| Formula | Space group | System | Functional | Remark | Result |
|---|---|---|---|---|---|
| YOF | - | diffusion of interstitial Na, rhombohedral, q=+1 | r²SCAN | this method missed its lab check | migration barrier (within the (0 0 1) plane) 3.35 eV |
| TiO2 | - | diffusion of interstitial Cu, anatase, q=+2, unpaired electrons: 1 | HSE | this method missed its lab check | migration barrier (in all three dimensions) 0.97 eV |
| Si | - | Mg migration by the interstitial mechanism, diamond-cubic, charge +2 | RPA+ on r2SCAN's orbitals | - | migration barrier (in all three dimensions) 1.05 eV |
| LiBr | - | Br migration by the vacancy mechanism, rock-salt, charge +1 | RPA+ on r2SCAN's orbitals | - | migration barrier (one hop, over the shortest distance, 3.87 Å) 0.73 eV |
| ZrO2 | - | diffusion of interstitial Ca, monoclinic, q=+2 | RPA+ on r2SCAN's orbitals | this method missed its lab check | migration barrier (within the (-1 0 2) plane) 2.25 eV |
| GaN | - | migration of the F_N–V_N pair, wurtzite, q=+3 | CCSD(T) embedded in RPA+ | The guest and the vacancy have formal charges of one sign, so they may repel, and be kept together only by the definition; this method missed its lab check | migration barrier (within the (0 0 1) plane) 3.44 eV |
| BAs | - | diffusion of interstitial Ge, zinc-blende, q=0 | r²SCAN | this method missed its lab check | migration barrier (in all three dimensions) 2.00 eV |
| Y2O3 | Ia-3 | V migration by the interstitial mechanism, bixbyite, charge +2, unpaired electrons: 3 | r²SCAN | - | migration barrier (in all three dimensions) 2.34 eV |